DFT results

Q: What does r²SCAN give for orthorhombic CaCoGa<sub>4</sub>(001) [Pmma] (6.8 Å film)?
A: The surface energy is 1.04 J/m².

Task: estimate the r²SCAN result for the (110) surface of Cd2SeTe [I-42d] (4.4 Å film).
Answer: surface energy 0.26 J/m²

Task: estimate the r²SCAN+SOC result for tetragonal LaPtPdGa<sub>2</sub>(100) [P4/nmm] (8.6 Å film) (remark: doubtful: it includes the strain energy of another functional's geometry).
Answer: surface energy 1.21 J/m²

Q: What does HSE06 give for rhombohedral Ba<sub>2</sub>IrNiZn<sub>6</sub>(10-10) [R-3m] (7.6 Å film) (remark: doubtful: it includes the strain energy of another functional's geometry)?
A: The surface energy is 0.91 J/m².